Simulation summary

compound  space group  method  cell volume per atom [A^3/atom]
CaYPt4In2  #187  PET-OMat-S (machine-learned potential)  20.9
InBiS2  #11  GGA-PBEsol  25.3
PoGa2Se4  I4/m  r²SCAN  27.6
Hf3Ti2NbCoSb2  #38  r2SCAN+rVV10  18.9
Ag2HgSiSe2Te2  C2  GGA-PBEsol  27.9
PtAg8  #139  EAM (force field)  16.6
Li2NiCu9  #164  GGA-PBEsol  11.2
ZrSnO4  #119  PET-MAD-S 1.6+D3(BJ) (machine-learned potential)  14.0
Cs4AsI  #12  SevenNet-0 (machine-learned potential)  67.7
PbGeI4  #12  r2SCAN+rVV10  39.1
NiIn2  Fm-3m  HSE  19.6
PtPd4InGe  #123  r²SCAN  16.2
Tl2SeBr6  #87  r²SCAN  31.8
SrMoF6  #5  MACE-MPA-0 (machine-learned potential)  18.2
Zn3CuS4  P-43m  HSE  19.4
CaSb  #194  BEEF-vdW  33.4
Co3Pd  P-6m2  PET-OMat-S (machine-learned potential)  12.1
YZrAs  #139  r2SCAN+D3(BJ)  21.7
PoSbBr  #156  r2SCAN+D3(BJ)  33.8
RuIn3  #136  r²SCAN  22.5
BaCu2InSeS3  #8  MACE-MPA-0 (machine-learned potential)  24.0
BaSrSi  #216  r²SCAN  40.1
BaAgCuSeS  #12  DFT-LDA  21.4
Ca4Zn2Al  R-3m  r²SCAN  28.0